Within MACE-MPA-0 (machine-learned potential), hexagonal BaRh₂Sn (P6₃/mmc) is found to have a ΔE relative to R3̄m of 5.06 meV/atom.

Within RPA@r2SCAN, hexagonal disodium oxide (Na₂O) (P6₃/mmc) is found to have a ΔE relative to R3̄m of 87.49 meV/atom.

cubic magnesium indium selenide (MgIn₂Se₄) (Fd3̄m) was studied in r2SCAN+D3(BJ), where its ΔE relative to R3̄m equals 9.78 meV/atom.

MnTe2 (Fd-3m) was studied in r²SCAN (remark: doubtful: it includes the strain energy of another functional's geometry), where its ΔE relative to R3̄m equals 1.72 meV/atom.

Within rMS-RPBEl, HfSTe (P21/m) (remark: doubtful: it includes the strain energy of another functional's geometry) is found to have a ΔE relative to R3̄m of -11.18 meV/atom.

B1 zinc(II) selenide was studied in RPA@r2SCAN, where its ΔE relative to R3̄m equals 160.2 meV/atom.

Within LDA, SnSb3 (I4/mmm) (remark: doubtful: it includes the strain energy of another functional's geometry) is found to have a ΔE relative to R3̄m of 2.44 meV/atom.

Ba2AuN (R3m) was studied in PBEsol+D3(BJ) (remark: doubtful: it includes the strain energy of another functional's geometry), where its ΔE relative to R3̄m equals -1.31 meV/atom.

hexagonal ordered Mg₀.₅Cd₀.₅Cl (P6₃/mmc) was studied in HSE06 (remark: doubtful: it includes the strain energy of another functional's geometry), where its ΔE relative to R3̄m equals -0.05 meV/atom.

VO (F-43m) was studied in PBEsol (remark: not the ground state; doubtful), where its ΔE relative to R3̄m equals 113.1 meV/atom.

PdSe (P63mc) was studied in LDA (VWN) (remark: doubtful: it includes the strain energy of another functional's geometry), where its ΔE relative to R3̄m equals 175.9 meV/atom.

Within LDA, tetragonal sodium bismuth sulfide (NaBiS₂) (I4₁/amd) is found to have a ΔE relative to R3̄m of 23.40 meV/atom.

Within LDA, SrIn (Pm-3m) (remark: doubtful: it includes the strain energy of another functional's geometry) is found to have a ΔE relative to R3̄m of -104.7 meV/atom.

Within WC, orthorhombic Fe₃Ni (Cmmm) (remark: doubtful: it includes the strain energy of another functional's geometry) is found to have a ΔE relative to R3̄m of -4.99 meV/atom.

trigonal PbMoF₆ (P312) was studied in OFR2 (remark: doubtful: it includes the strain energy of another functional's geometry), where its ΔE relative to R3̄m equals -3.50 meV/atom.

monoclinic CsVCl₆ (C2/m) was studied in r2SCAN+SOC, where its ΔE relative to R3̄m equals 0.82 meV/atom.

Within vdW-DF3-opt2, CdI2-type nickel ditelluride (remark: doubtful: it includes the strain energy of another functional's geometry) is found to have a ΔE relative to R3̄m of -58.02 meV/atom.

cubic phosphorus (P) (Im3̄m) was studied in HSE12s (remark: doubtful: it includes the strain energy of another functional's geometry), where its ΔE relative to R3̄m equals 840.9 meV/atom.

tetragonal LaY₄ (I4/m) was studied in rVV10 (remark: doubtful: it includes the strain energy of another functional's geometry), where its ΔE relative to R3̄m equals 8.10 meV/atom.

Within SevenNet-l3i5 (machine-learned potential), cubic tantalum(IV) sulfide (TaS₂) (Pa3̄) (remark: doubtful: it includes the strain energy of another functional's geometry) is found to have a ΔE relative to R3̄m of 387.2 meV/atom.

Within mBEEF, Hf4Mo (Fmmm) (remark: doubtful: it includes the strain energy of another functional's geometry) is found to have a ΔE relative to R3̄m of 111.4 meV/atom.

Within LDA, cubic zirconium ditelluride (ZrTe₂) (Pa3̄) (remark: doubtful: it includes the strain energy of another functional's geometry) is found to have a ΔE relative to R3̄m of 270.2 meV/atom.

orthorhombic BaIr (Pnma) was studied in SCAN (remark: doubtful: it includes the strain energy of another functional's geometry), where its ΔE relative to R3̄m equals 26.19 meV/atom.

hexagonal selenium disulfide (SeS₂) (P6₃/mmc) was studied in SCAN (remark: doubtful: it includes the strain energy of another functional's geometry), where its ΔE relative to R3̄m equals 306.3 meV/atom.

orthorhombic caesium oxide (Cs₂O) (Pnma) was studied in LDA (remark: doubtful: it includes the strain energy of another functional's geometry), where its ΔE relative to R3̄m equals 58.84 meV/atom.

CuAu-ordered In₀.₅Ga₀.₅Sb (P4̄m2) was studied in LDA, where its ΔE relative to R3̄m equals -130.4 meV/atom.

monoclinic Au₂Ag₃ (P2/m) was studied in MS-PBEl, where its ΔE relative to R3̄m equals -6.32 meV/atom.

rhombohedral ordered LuTe₀.₅S₀.₅ (R3m) was studied in LAK (remark: doubtful: it includes the strain energy of another functional's geometry), where its ΔE relative to R3̄m equals -40.95 meV/atom.

TiSe2 (P63/mmc) was studied in r2SCAN+rVV10, where its ΔE relative to R3̄m equals 135.8 meV/atom.

MnCo3 (P63/mmc) was studied in optB88-vdW (remark: doubtful: it includes the strain energy of another functional's geometry), where its ΔE relative to R3̄m equals 10.30 meV/atom.